[r²SCAN+rVV10] Si0.5Ge0.5(100)-(2×1), with one Cl on each dimer atom, etch step (*Ge)SiCl3 → *GeCl + SiCl2(g) (SiCl2 leaving; once the site has reacted with 2 Cl2), at the Si that starts bonded to Cl at 2.07, Cl at 2.07, Cl at 2.08, Cl at 2.69 and Ge at 2.55 Å, whose 2.07 Å bond breaks, whose 2.55 Å bond breaks, 1.22 nm² cell (remark: includes the strain of a crowded layer; may include the relief of strain in an etched pit; one random arrangement of the alloy; other bonds change too): zero-point correction to the reaction energy (to the separated products) = -0.05 eV